Simulation summary

MgZn7Se8 (space group F-43m), Cl on Se's site, an ordered alloy, on the 16e site with 3 Zn + 1 Mg neighbours at a mean 2.47 Å, in the growth that favours it most, with chemical potentials relative to the elements of -2.62 eV for Cl and -1.7 eV for Se by r2SCAN with HSE06 band edges (remark: not checked against measurements) → E_f(q = +1, EF = E_VBM) -0.69 eV, E_f(q = -1, EF = E_VBM) 5.00 eV, defect formation energy at mid-gap 0.56 eV
tetragonal BaO3Ti, Mn on the Ba site (Mn_Ba), at the chemical-potential limit giving the lowest formation energy, Δμ(Mn) = -1.56 eV, Δμ(Ba) = -4.28 eV (elemental references) by r2SCAN with HSE06 band edges (remark: the perfect host is probably unstable at 0 K; not converged with the cell's size; not checked against measurements) → E_f(q = +2, EF = E_VBM) -1.61 eV
α-Bi2Te3, Sn on the Bi site (Sn_Bi), at the chemical-potential limit giving the lowest formation energy, Δμ(Sn) = -0.58 eV, Δμ(Bi) = -0.67 eV (elemental references) by r2SCAN+rVV10 with HSE06 band edges (remark: not checked against measurements) → E_f(q = 0, EF = E_VBM) 0.41 eV, E_f(q = -1, EF = E_VBM) 0.49 eV, defect formation energy at mid-gap 0.07 eV
luzonite-type AlAs4Ga3, Si on the Al site (Si_Al), ordered alloy, at the chemical-potential limit that minimizes the defect formation energy, μ_Si = -0.16 eV and μ_Al = -1.16 eV referenced to the elements by r2SCAN with HSE06 band edges (remark: not checked against measurements) → E_f(q = +1, EF = E_VBM) -0.51 eV, E_f(q = -1, EF = E_VBM) 3.45 eV, defect formation energy at mid-gap 0.33 eV
MgSe4Zn3 (space group P-43m), Ti interstitial (Ti_i), ordered alloy, at the chemical-potential limit that minimizes the defect formation energy, μ_Ti = -0.95 eV referenced to the element by r2SCAN with HSE06 band edges (remark: a lower state may be missing; an unsure finite-size correction; not checked against measurements) → E_f(q = +4, EF = E_VBM) -1.42 eV, E_f(q = +3, EF = E_VBM) -1.16 eV
HfO4Zr (space group P2_1), Pd interstitial (Pd_i), atomically ordered alloy, each species in equilibrium with its pure elemental phase by hybrid DFT (HSE06) (remark: a lower state may be missing; a hybrid suits this metal reservoir poorly; not checked against measurements) → E_f(q = -3, EF = E_VBM) 19.26 eV, E_f(q = -4, EF = E_VBM) 24.47 eV
Al3GaP4 (space group P-43m), Ba on the Al site (Ba_Al), ordered alloy, at the chemical-potential limit that minimizes the defect formation energy, μ_Ba = -2.41 eV and μ_Al = -1.19 eV referenced to the elements by r2SCAN with HSE06 band edges (remark: not converged with the cell's size; not checked against measurements) → E_f(q = -1, EF = E_VBM) 5.21 eV